Calculated properties

formula	space group	theory	remark	result
Cu₂CoGeSe₄	#82	r2SCAN	-	n(Ge 4p) per atom summed over filled states 2.2; n(Se 4p) per atom summed over filled states 4.7; occupied Se 4p band centre relative to the VBM -3.85 eV
Ca₂Pd₂Ga	#15	r2SCAN	-	Drude plasma frequency 2.76 eV; r.m.s. Fermi speed 5.26 ×10⁵ m/s; electrical resistivity times electron MFP 36.9 ×10⁻¹⁶ Ω m²; minimum plasma energy ħω_p 2.21 eV; maximum plasma frequency 3.60 eV; electrical resistivity times electron mean free path (ρ·λ) for transport along the best axis 23.7 ×10⁻¹⁶ Ω m²
LiPuCl₅	#15	r²SCAN+rVV10 shifted to the HSE06 gap	-	calculated absorption onset relative to the band gap 0.07 eV; E_onset (direct absorption, α = 10/μm) 3.56 eV; α_dir(589 nm) 0.00 per μm; ideal solar cell efficiency η (thickness L = 0.5 μm, direct absorption) 8.4 %
Nb₂VRu₉	#123	r2SCAN	-	density of states at the Fermi energy 1.05 per eV per atom
La6Ag2Zn	P-3m1	r2SCAN	-	real part ε_1 of the complex permittivity for 633 nm light -11; imaginary dielectric function ε_2(633 nm) 21
MgGeAs2	I-42d	HSE06	-	calculated direct band gap 1.51 eV; calculated SOC-corrected band gap 1.46 eV
ScPdGa₂	#63	r2SCAN	-	density of states at the Fermi energy 0.40 per eV per atom
La₃Ru₂Sn₇	#65	r2SCAN	-	mean net atomic charge of La from Bader analysis 1.46 e; mean net atomic charge of Ru from Bader analysis -1.01 e; mean net atomic charge of Sn from Bader analysis -0.34 e
Sr2Sc2O5	P4/mmm	r2SCAN	-	energy above the hull (EAH) 89 meV/atom; cohesive energy 6.28 eV/atom; D_calc 4.41 g/cm3
NbV₅Ru₆	#65	r2SCAN	-	N_4d(E_F) of Nb in states/(eV·Nb atom) 0.67; N_3d(E_F) of V in states/(eV·V atom) 1.43; N_4d(E_F) of Ru in states/(eV·Ru atom) 0.61
Ba₂Ti₆O₁₁N₂	#8	r2SCAN	-	hole effective mass along [010] 0.82 m_e; hole effective mass along the c axis 29 m_e
AgCrP2O7	P21/c	r²SCAN+U	-	density of states effective mass for electrons 6.8 m_e; conduction band effective density of states N_c at 300 K 4.5e+20 cm^-3; separation between the lowest conduction band and the next one of the same spin 0.02 eV; hole eff. mass 7.1 m_e; hole DOS mass m_dh 5.5 m_e; hole effective density of states (Nv) at 300 K 3.3e+20 cm^-3
RbBeInF₄	#11	r2SCAN	-	r2SCAN E_g w/o SOC 2.82 eV
CaSeBr	#12	r²SCAN+rVV10 shifted to the HSE06 gap	-	calculated absorption onset relative to the band gap 1.56 eV; E_onset (direct absorption, α = 10/μm) 4.19 eV; α_dir(589 nm) 0.72 per μm; ideal solar cell efficiency η (thickness L = 0.5 μm, direct absorption) 8.1 %
KLiCeBr₆	#163	r²SCAN+rVV10	-	occupied Br 4p band centre relative to the VBM -0.93 eV
Ti₃Ir₂PdGaAl₂	#38	r2SCAN	metallic, and in good metals electrons carry most of the heat	bulk-to-shear modulus ratio 2.10; v_l 5.69 km/s; transverse sound velocity 3.07 km/s; average sound velocity 3.43 km/s; Debye temperature 412 K; theoretical minimum κ_L 1.1 W/m·K